Calculated properties

Calculations on a (010)-oriented Hf1 O4 V1 surface [P2/c] (5.1 Å thin film) with r²SCAN+D3(BJ)-ATM yield an ionization potential (IP) of 5.52 eV.
With TM, we obtain for a (010)-oriented Cu2 S1 Se3 Si1 Zn1 surface [Cm] (15.4 Å thin film) an ionization potential (IP) of 5.29 eV.
With r²SCAN+rVV10, we obtain for the V_Ca⁰ defect in a sheet of Br6 Ca2 Pb1 (cell size N_atoms = 27) an ionization potential (IP) of 7.30 eV.
Calculations on a neutral vanadium-on-Br antisite (next to 3 V) in a sheet of Br6 Cd1 V2 (cell size N_atoms = 27) with HSE06 (remark: not the ground state; doubtful) yield an ionization potential (IP) of 5.39 eV.
With HSE06+D3, we obtain for a 2D sheet of Ca1 Cd1 I4 [C2/m] (1 ML) an ionization potential (IP) of 7.25 eV.
With MS0, we obtain for a (010)-oriented Mg1 Se2 Te1 Zn2 surface [Cm] (8.3 Å thin film) an ionization potential (IP) of 5.92 eV.
With r²SCAN, we obtain for the (110) surface of Cs2S [Pnma] (13.5 Å film) an ionization potential (IP) of 2.66 eV.
Calculations on the (010) surface of ScGaN2 [C2/m] (7.7 Å film) with r²SCAN (remark: doubtful: the cell's symmetry or starting geometry may have kept it from a lower structure) yield an ionization potential (IP) of 4.20 eV.
Calculations on a 2D sheet of β-As2Te3 [R-3m] (3L) with r²SCAN+D3(BJ) yield an ionization potential (IP) of 4.82 eV.
With PBEsol, we obtain for a slab model of the (110) surface of Co1 H6 Li1 Na2 (around 7 angstroms thick, outermost hydrogen swapped out for fluorine) an ionization potential (IP) of 5.27 eV.
With SCAN, we obtain for a (11-20)-oriented Pb2 Se1 Sn1 Te2 surface [P3m1] (6.7 Å thin film) an ionization potential (IP) of 4.76 eV.
Calculations on a slab model of the (001) surface of Ge1 O2 (film thickness ~10 Å) with PBEsol yield an ionization potential (IP) of 8.34 eV.
With PBEsol, we obtain for a (010)-oriented Ba1 P2 Sr1 Zn1 surface [Cmc21] (8.3 Å thin film) an ionization potential (IP) of 2.34 eV.
With r²SCAN+D3(BJ)-ATM, we obtain for a (100)-oriented Sb2 Sr2 Zn1 surface [Cmc21] (9.2 Å thin film) an ionization potential (IP) of 3.80 eV.
With PBEsol, we obtain for a (110)-oriented Al1 Li1 O2 surface [I41/amd] (6.9 Å thin film) an ionization potential (IP) of 5.53 eV.
With HSE12, we obtain for a (110)-oriented Cd2 Se3 Zn1 surface [Cmc21] (8.2 Å thin film) an ionization potential (IP) of 6.63 eV.
Calculations on the (100) surface of tetragonal CsAuBr3 perovskite [I4/mmm] (11.5 Å film) with HSE06@PBE yield an ionization potential (IP) of 6.71 eV.
With r²SCAN, we obtain for a (11-20)-oriented Ag2 As2 Ca1 Sr1 surface [P-3m1] (11.1 Å thin film) an ionization potential (IP) of 3.84 eV.
Calculations on a (001)-oriented Cl3 Mn1 Tl1 surface [Pnma] (21.7 Å thin film) with r²SCAN+rVV10 yield an ionization potential (IP) of 5.96 eV.
With HSE06, we obtain for a slab model of the (001) surface of Bi1 La1 O4 (slab thickness of about 10 Å, indexed in the ordered cell, O atoms nearest the surface replaced with S) an ionization potential (IP) of 6.59 eV.
With r²SCAN, we obtain for a (010)-oriented double perovskite La2ZnRhO6 surface (11.3 Å thin film) an ionization potential (IP) of 5.23 eV.
Calculations on the (11-20) surface of GaSiO3 [P-31m] (9.4 Å film) with MS-B86bl yield an ionization potential (IP) of 7.30 eV.
Calculations on a (010)-oriented Cd2 K2 O4 Sr1 surface [C2/m] (7.4 Å thin film) with HSE06 yield an ionization potential (IP) of 4.70 eV.
With PBEsol, we obtain for a (11-20)-oriented Ac1 Bi2 Li3 surface [P-3m1] (9.5 Å thin film) an ionization potential (IP) of 3.67 eV.